DFT results

chalcostibite copper antimony disulfide, +1.2% [100] uniaxial strain; PBEsol; strain energy 0.867 meV atom⁻¹; σ_uniaxial (tensile > 0) 1.155 GPa
Co6ZnGaGe4 (P6/mmm, #191); r²SCAN; calculated band gap Eg 0.00 eV
K2MgH3F (Immm, #71), +1% (001) biaxial strain; HSE06; calculated lowest direct bandgap 5.028 eV
Mg2PtAg (Fm-3m); BLYP; average volume per atom 17.7 A^3/atom